First-principles data

- N on O's site in amorphous In-Ga-Zn oxide (In:Ga:Zn = 2:3:1), at an O site originally bonded to Ga at 1.84 Å, Ga at 1.87 Å, In at 2.07 Å: HISS (remark: a learned potential made the glass; not checked against measurements, and a related check on crystals missed; a single hole may be bound too weakly; one site in one model) transition level ε(+/0) measured down from the CBM 2.26 eV, transition level ε(0/-) measured down from the CBM 1.50 eV, transition level ε(+/0) measured from the VBM 1.40 eV, transition level ε(0/-) measured from the VBM 2.15 eV
- chlorine incorporated in place of oxygen in an amorphous In-Zn-O network (In-to-Zn ratio of 1 to 1), O site originally coordinated by Zn (1.95 Å) and two In (2.05 and 2.11 Å): HISS (remark: a learned potential made the glass; not checked against measurements; one site in one model; includes a lasting rearrangement of the glass) transition level ε(+/-) measured down from the CBM -0.93 eV
- STHs (O-O peroxide defect, q = +2) in a-In-Ga-O (In/Ga = 1/1), on atoms within a few angstroms of one oxygen site at the valence band top, originally bonded to gallium at 1.91 Å and indium at 2.04 and 2.13 Å: HISS (remark: a learned potential made the glass; not checked against measurements, and a related check on crystals missed; one site in one model) transition level ε(2+/0) measured down from the CBM 2.42 eV, transition level ε(2+/0) measured from the VBM 1.37 eV
- chlorine incorporated in place of oxygen in an amorphous Ga-Zn-O network (Ga-to-Zn ratio of 1 to 1), at the oxygen site bound to gallium at 1.83 and 1.84 Å and to zinc at 1.98 Å before defect formation: r2SCAN (remark: a learned potential made the glass; not checked against measurements; one site in one model; the ion has left its site, so it's more like an interstitial near a neutral vacancy) transition level ε(+/-) measured down from the CBM -0.22 eV
- N on O's site in amorphous InGaZnO4 of low density (5.53 g/cm³), at an O site originally bonded to Ga at 1.81 Å, Ga at 1.90 Å, In at 2.14 Å: HSE06 (relaxed in HSE06) (remark: a learned potential made the glass; not checked against measurements, and a related check on crystals missed; one site in one model) transition level ε(+/0) measured down from the CBM 1.36 eV, transition level ε(0/-) measured down from the CBM 0.60 eV, transition level ε(+/-) measured from the VBM 1.63 eV, transition level ε(+/0) measured from the VBM 1.25 eV, transition level ε(0/-) measured from the VBM 2.01 eV
- fluorine incorporated in place of oxygen in an amorphous Ga-Zn-O network (Ga-to-Zn ratio of 5 to 1), O site, d(Ga–O) = 1.85, 1.86, 1.96 Å in the defect-free cell: HISS (remark: a learned potential made the glass; not checked against measurements; one site in one model; may include the glass's own relaxation) transition level ε(+/-) measured down from the CBM 0.18 eV
- self-trapped hole center in the peroxide configuration (q = +2) in amorphous In-Ga-Zn oxide (1:2:1 cation ratio), localized within a few Å of an O site at the valence band maximum, originally coordinated by Ga, Zn and In at 1.78, 1.96 and 2.02 Å, respectively: HSE06 (remark: a learned potential made the glass; not checked against measurements, and a related check on crystals missed; one site in one model; includes a lasting rearrangement of the glass) transition level ε(2+/0) measured down from the CBM 1.69 eV, transition level ε(2+/0) measured from the VBM 1.05 eV
- oxygen vacancy (V_O) in amorphous indium zinc oxide with In:Zn = 2:1, mean across samples: HSE06 (relaxed in HSE06) (remark: a learned potential made the glass; not checked against measurements; the RPA puts such levels lower in energy; some of its traps are shallow in r2SCAN, and may ionise in a larger cell) (+2/0) charge transition level below the conduction band minimum, between the most stable site of each charge state -0.50 eV
- (O2)_i in amorphous In–Ga–Zn–O (In:Ga:Zn = 1:4:1), site next to a void, relaxing at q = 0 to triplet O2 with no O–metal bonds: r2SCAN (remark: a learned potential made the glass; not checked against measurements, and a related check on crystals missed; one site in one model) transition level ε(0/2-) measured down from the CBM 0.28 eV, transition level ε(0/-) measured down from the CBM -0.13 eV, transition level ε(-/2-) measured down from the CBM 0.69 eV
- fluorine incorporated in place of oxygen in an amorphous In-Ga-O network (In-to-Ga ratio of 2 to 1), at the oxygen site with four indium nearest neighbours at 2.16, 2.17, 2.25 and 2.30 Å prior to defect formation: HISS (remark: a learned potential made the glass; not checked against measurements; one site in one model; may include the glass's own relaxation; includes a lasting rearrangement of the glass) transition level ε(+/-) measured down from the CBM -1.00 eV
- self-trapped hole center in the peroxide configuration (q = +2) in amorphous In-Ga-Zn oxide (5:1:3 cation ratio), on atoms within a few Å of an O site at the top of the valence band, originally bonded to Zn at 1.98 Å, Ga at 1.99 Å, Zn at 2.16 Å, In at 2.16 Å: HISS (remark: a learned potential made the glass; not checked against measurements, and a related check on crystals missed; one site in one model) transition level ε(2+/0) measured down from the CBM 1.62 eV, transition level ε(2+/0) measured from the VBM 1.35 eV
- substitutional nitrogen impurity (N_O) in amorphous In-Ga-Zn-O of composition In:Ga:Zn = 1:1:4, at the oxygen site with four zinc nearest neighbours at 1.94, 1.99, 2.01 and 2.02 Å prior to defect formation: DD-PBE0 (remark: a learned potential made the glass; not checked against measurements, and a related check on crystals missed; a single hole may be bound too weakly; one site in one model; may include the glass's own relaxation) transition level ε(0/-) measured down from the CBM 1.11 eV, transition level ε(0/-) measured from the VBM 2.19 eV